First-principles data

[SG4] Lu3LaS4TeSe (P1): mixing enthalpy with respect to C2/m Lu4S4TeSe and C2/m La4S4TeSe = 19.15 meV per atom
[HSE] Lu2La2S4TeSe (C2) (remark: doubtful: the cell and its end members may not have kept one structure): mixing enthalpy with respect to C2/m Lu4S4TeSe and C2/m La4S4TeSe = 26.51 meV per atom